Calculations on the reaction RhF6* + H* → RhF5* + HF* on Rh(111) precovered with 9.9 H per nm² (1.01 nm² cell) with rev-vdW-DF2 (remark: the barrier may be too low, as DFT didn't follow the whole path; DFT didn't follow the whole path) yield a d(Rh–F) at the transition state for the bond being cleaved of 2.07 Å, a fluorine-hydrogen distance in the activated complex (bond being formed) of 1.28 Å, a modulus of the imaginary harmonic frequency of the transition structure on a rigid slab of 822 cm⁻¹, a q_Bader(ads) at the TS of -0.99 e and a zero-point energy correction to the forward activation energy of -0.08 eV.